Calculated properties

At the r2SCAN0 level, monoclinic InSc₅N₆ (P2/m, #10) shows a calculated maximum gap around the Fermi energy of 2.591 eV and a calculated HOMO-LUMO gap of 2.591 eV.
According to hybrid DFT (HSE06), a neutral oxygen vacancy (V_O) (site 2 of 2) in rhombohedral SnCoSc₂O₆ (R3, #146) (40-atom supercell) has a calculated maximum gap around the Fermi energy of 2.818 eV, a calculated HOMO-LUMO gap of 2.818 eV, a cell spin magnetic moment of 12 Bohr magnetons and a maximum site-projected spin moment of 2.686 Bohr magnetons.